Formula; Symmetry; Functional; Result
RbMg4Bi2Sb; P4/mmm; r²SCAN+rVV10; "per-atom electron population of the occupied Rb(4p) states 6.0; Rb 4p-band center vs. VBM (occupied states) -11.79 eV; per-atom electron population of the occupied Bi(6s) states 1.9; Bi 6s-band center vs. VBM (occupied states) -10.12 eV; per-atom electron population of the occupied Bi(6p) states 4.7; Bi 6p-band center vs. VBM (occupied states) -1.45 eV"
SrCa2YSe4; #10; r²SCAN+rVV10; "spectral extent of optical hyperbolicity 0.00 eV; mean imaginary part of the interband dielectric function from 800 to 2500 nm 0.73"
PON3H6; #14; hybrid DFT (HSE06); "calculated minimum direct energy gap 6.53 eV; calculated E_gap with SO coupling 6.53 eV"
Zr2Ni3Si; R-3m; DFT (r2SCAN); atomic volume 14 Å³/atom
PbMnInCl5; C2/c; hybrid DFT (HSE06); max. abs. magnetic moment per Mn atom (within atomic spheres) 4.35 Bohr magnetons
BaRh; #166; r²SCAN+rVV10; "ρλ product along the least favorable axis 115 ×10⁻¹⁶ Ω m²; charge-current spin polarization Pj 18 %"
Ca2Cu3ZnGe4; #115; DFT (r2SCAN); ΔHf -0.4 eV/atom
BaW2TeO9; #4; DFT (r2SCAN); "stiffness coefficient c44 40.7 GPa; stiffness coefficient c55 30.9 GPa; stiffness coefficient c66 33.0 GPa; stiffness coefficient c15 0.8 GPa; stiffness coefficient c25 0.5 GPa; stiffness coefficient c35 -0.6 GPa"